a learned potential, which relaxed it where DFT didn't gives rhombohedral AlKO4Si (R-3m, rhombohedral) a MLIP-relaxed volume of 14.52 Å^3/atom, a ΔE_f (MLIP-only relaxation) of -3.152 eV atom⁻¹ and an energy above hull (E_hull) from relaxation with only a machine learning interatomic potential of 19 meV atom⁻¹.

a learned potential, which relaxed it where DFT didn't gives trigonal H3La2S (P-3m1, trigonal) a MLIP-relaxed volume of 15.34 Å^3/atom, a ΔE_f (MLIP-only relaxation) of -1.217 eV atom⁻¹ and an energy above hull (E_hull) from relaxation with only a machine learning interatomic potential of 51 meV atom⁻¹.